{"compound": "a single Ge adatom on monolayer MoSe2", "method": "transition-state theory on rev-vdW-DF2 with r2SCAN+rVV10's prefactor", "remark": "the same calculation in r2SCAN+rVV10 missed its lab check on barriers; the program warned about an electronic state; assumes that the spin changes freely along the path; functionals disagree on its spin; only a scale, as the barrier is under 3 kT", "adatom hop rate per path along the easy diffusion direction at 400 °C [s⁻¹]": 3e+10}